We ran HSE06 + SOC on the interface of AlSb with In<sub>x</sub>Ga<sub>1−x</sub>As (x = 0.875), strained to GaSb (110) and found that its conduction-band offset (In<sub>0.875</sub>Ga<sub>0.125</sub>As minus AlSb) is -1.457 eV, its valence-band offset (AlSb minus In<sub>0.875</sub>Ga<sub>0.125</sub>As) is 0.200 eV, its calculated band gap of AlSb is 1.433 eV and its calculated band gap of In<sub>0.875</sub>Ga<sub>0.125</sub>As is 0.177 eV.
We ran r2SCAN on HfOs on 3C-SiC(001) and found that its interfacial energy is 1.76 J m-2.
We ran r2SCAN+rVV10 with HSE06 band edges on the 2D heterostructure HfSSe/Mo<sub>x</sub>W<sub>1−x</sub>Te<sub>2</sub> (x = 0.75) (remark: this method failed a lab check: barrier for holes) and found that its valence-band offset (Mo<sub>0.75</sub>W<sub>0.25</sub>Te<sub>2</sub> minus HfSSe) is 1.106 eV.
We ran r2SCAN on a Cr<sub>3</sub>Ag electrode on a-Al<sub>2</sub>O<sub>3</sub> (remark: a learned potential made the glass; this method failed a lab check: effective work function on HfO₂) and found that its effective work function of the metal on the dielectric is 4.110 eV.